Calculated properties

PBEsol run on Ba-substituted perovskite SrTiO3 (1 Ba on Sr sites per 4 formula units), (110) film at -2% biaxial strain, space group Pmm2, pseudocubic axes a ≤ b (remark: not checked against measurements; functionals disagree on how polar it is; for one orientation of the dopants; omits the quantum motion that keeps real SrTiO3 non-polar; includes local shifts around the defects) finished: average polar shift of Ti in the a direction = 0.070 Å, average Ti polar off-centering along b = 0.070 Å, mean Ti polar displacement ⟨uc⟩ = 0.000 Å